DFT results

We ran r2SCAN ΔSCF on r2SCAN+rVV10 geometries on a surface Ti atom (bonded to H and 7 Si, and to N and Si of the adsorbate; 0.1 Å above the adsorbate-free surface's top heavy atom) beside reacted trisilylamine (split into H8NSi3 (on Si and Ti) and H (on Si and Ti)) on pristine C54 TiSi2(001) (coverage 0.64 per nm²) (remark: its lab check passed, but had no case like this; the thin slab distorts; the surface is metastable, as it has a lower form; other products may be lower) and found that its EB(Ti 2p3/2) − EB(substrate Ti 2p3/2) is 0.62 eV, its initial-state contribution to the substrate-referenced titanium 2p3/2 binding-energy shift is 1.05 eV and its Ti 2p3/2 XPS shift due to final-state effects, measured from the substrate's own peak is -0.43 eV.
When the reaction 3 Ir(acac)3(g) + 5 SiH3CH3(g) → Ir3Si5(s) + 9 CH3CHCH2(g) + 9 CH2CO(g) + 1/4 C2H4(g) + 9/2 CO2(g) + 10 H2(g) (acac: acetylacetonate) is calculated with ωB97M(2) with measured sublimation enthalpies and rev-vdW-DF2's formation energy of the solid (remark: the same calculation in ωB97M-V missed its lab check), the ΔrH(298 K) is 11.29 eV.